At the r²SCAN level, Sc$_{6}$PdIn$_{5}$ (Cmmm, no. 65) shows a DOS at the Fermi level of 0.71 per eV per atom.

According to r²SCAN, Mn2Co5GeB2 (P4/mbm) has a DOS at the Fermi level of 0.46 per eV per atom.

According to r²SCAN, CrMnRuSb (F$\bar{4}$3m, no. 216) has a DOS at the Fermi level of 0.68 per eV per atom.

According to r²SCAN, CaYNi (Cmcm) has a DOS at the Fermi level of 0.71 per eV per atom.